When Ti<sub>3</sub>Hf<sub>2</sub>C<sub>2</sub>N<sub>3</sub> in No. 44 (+2% biaxial strain in the (001) plane, other dimensions held) is calculated with r2SCAN, the electronic DOS in a window of about ±0.2 eV centered on the Fermi energy is 0.337 states/eV per atom and the avg. in-plane stress (+ = tension) is 12.32 GPa. When the Ru-Cu-Al compound Ru<sub>3</sub>Cu<sub>3</sub>Al<sub>2</sub> in No. 166 is calculated with r2SCAN, the electronic DOS in a window of about ±0.2 eV centered on the Fermi energy is 0.475 states/eV per atom, the near-E<sub>F</sub> spin polarization is -12.76 % and the maximum site-projected spin moment is 1.629 Bohr magnetons. We ran optB88-vdW on SnMoTe<sub>4</sub> (tin molybdenum telluride) in No. 10 and found that its electronic DOS in a window of about ±0.2 eV centered on the Fermi energy is 0.672 states/eV per atom. We ran TPSS on the Cu-Sn compound CuSn<sub>4</sub> in No. 68 and found that its electronic DOS in a window of about ±0.2 eV centered on the Fermi energy is 0.428 states/eV per atom. We ran r2SCAN on a sheet of CoTe2 and found that its electronic DOS in a window of about ±0.2 eV centered on the Fermi energy is 0.509 states/eV per atom. When PdNi<sub>3</sub>Si<sub>2</sub> (palladium nickel silicide) in No. 164 is calculated with PBEsol, the electronic DOS in a window of about ±0.2 eV centered on the Fermi energy is 0.557 states/eV per atom. When OsCo in Pm-3m (on the lattice of FeCo) is calculated with PW91, the electronic DOS in a window of about ±0.2 eV centered on the Fermi energy is 1.517 states/eV per atom, the average band velocity magnitude at E<sub>F</sub> is 3.291 10⁵ m/s, the near-E<sub>F</sub> spin polarization is -57.50 % and the maximum site-projected spin moment is 0.998 Bohr magnetons. When wurtzite GaBi (at 2 GPa) is calculated with LAK, the electronic DOS in a window of about ±0.2 eV centered on the Fermi energy is 0.041 states/eV per atom. When BaPd2CSe in P4mm is calculated with SCAN, the electronic DOS in a window of about ±0.2 eV centered on the Fermi energy is 0.330 states/eV per atom. We ran GFN1-xTB (tight binding) on WS<sub>3</sub> (tungsten sulfide) in No. 221 and found that its electronic DOS in a window of about ±0.2 eV centered on the Fermi energy is 0.405 states/eV per atom, its average band velocity magnitude at E<sub>F</sub> is 2.755 10⁵ m/s and its total-energy difference E − E_P6/mmm is -2.45 meV/atom. We ran LDA (VWN) on B2 CoFe (at 12 GPa) and found that its electronic DOS in a window of about ±0.2 eV centered on the Fermi energy is 0.829 states/eV per atom, its near-E<sub>F</sub> spin polarization is -69.11 % and its maximum site-projected spin moment is 2.591 Bohr magnetons. In experiments on CoFe (ordered CsCl type, Pm-3m) at ambient pressure, the ordered moment is 3.05 μB (for Fe, approximate). We ran r2SCAN on GaAlSb<sub>2</sub> (gallium aluminum antimonide) in No. 8 (+3.38% shear strain between [100] and [010]) and found that its electronic DOS in a window of about ±0.2 eV centered on the Fermi energy is 0.366 states/eV per atom, its average band velocity magnitude at E<sub>F</sub> is 9.619 10⁵ m/s, its strain energy is 4.592 meV/atom and its shear stress is 1.769 GPa. We ran PBEsol on CsTiICl<sub>2</sub> in No. 123 (-2.25% uniaxial strain along [100]) and found that its electronic DOS in a window of about ±0.2 eV centered on the Fermi energy is 0.711 states/eV per atom, its near-E<sub>F</sub> spin polarization is 99.99 %, its maximum site-projected spin moment is 1.554 Bohr magnetons, its strain energy is 1.127 meV/atom and its tension-positive uniaxial stress is -0.677 GPa. We ran PBEsol on Mn<sub>2</sub>PtO<sub>3</sub> (manganese platinum oxide) in No. 164 (on the lattice of Mn2NiO3) and found that its electronic DOS in a window of about ±0.2 eV centered on the Fermi energy is 0.639 states/eV per atom, its near-E<sub>F</sub> spin polarization is 12.18 % and its maximum site-projected spin moment is 3.408 Bohr magnetons. When Lu<sub>2</sub>SbBi in No. 166 is calculated with PBEsol+D3(BJ), the electronic DOS in a window of about ±0.2 eV centered on the Fermi energy is 0.157 states/eV per atom and the average band velocity magnitude at E<sub>F</sub> is 7.530 10⁵ m/s. When FeB-type TiSi (+2.4% shear strain between [100] and [010]) is calculated with PBE, the electronic DOS in a window of about ±0.2 eV centered on the Fermi energy is 0.316 states/eV per atom, the strain energy is 3.941 meV/atom and the shear stress is 3.521 GPa.